Computed values

| crystal | symmetry | method | volume [Å³/atom] |
|---|---|---|---|
| Zr6InSi | P-6m2 | PET-OMAD-S (machine-learned potential) | 20.5 |